Calculations on the (001) face of Ni4Ac3Si4 (I4/mmm) (without spin polarization) with r2SCAN+rVV10 yield a specific surface energy of 0.51 J/m^2.

With r2SCAN, we obtain for the (010) face of Ag2Ca (Imma) a specific surface energy of 0.84 J/m^2.

With PBE, we obtain for the (011) face of Au2Sr (Imma) a specific surface energy of 0.51 J/m^2.

Calculations on the (10-11) face of PdBa3O (R-3c) with r2SCAN+rVV10 yield a specific surface energy of 0.55 J/m^2.